Calculated properties

We ran rev-vdW-DF2//r²SCAN+rVV10 on SiMe3(NMe2) adsorbed on bare diamond(100), with symmetric dimers (2×1) (coverage 0.99 per nm², reacted: split into SiC4H12N (on C) and CH3 (on C), 1 Si-C bond opened) (remark: the same calculation in r2SCAN+rVV10 missed its lab check; other products may be lower) and found that its reactive chemisorption energy, gas-phase reference (negative = exothermic) is -3.43 eV.

When SiMe2Cl2 adsorbed on bare monoclinic ZrO2(-111) (coverage 0.75 per nm², reacted: split into SiC2H6Cl (on O and Zr) and Cl (on Zr), 1 Si-Cl bond opened) is calculated with rev-vdW-DF2//r²SCAN+rVV10 (remark: not checked against measurements; other products may be lower), the reactive chemisorption energy, gas-phase reference (negative = exothermic) is -2.39 eV.

We ran rev-vdW-DF2 on the MeCpPtMe3 + clean Ta(110) adsorption system (coverage 0.81 per nm², reacted: split into PtC8H13 (on Ta) and CH3 (on Ta), 4 Pt-C bonds opened) (remark: the same calculation in r2SCAN+rVV10 missed its lab check; other products may be lower) and found that its reactive chemisorption energy, gas-phase reference (negative = exothermic) is -5.02 eV.

We ran r²SCAN+rVV10 on SiMe4 adsorbed on bare TiN(111), ending in Ti (coverage 1.08 per nm², reacted: split into SiC4H7 (on Ti) and 5 × H (on Ti), 5 C-H bonds opened) (remark: this method missed its lab check; the slab's magnetism is unchecked; the slab's magnetism is probably much exaggerated; other products may be lower) and found that its reactive chemisorption energy, gas-phase reference (negative = exothermic) is -5.45 eV.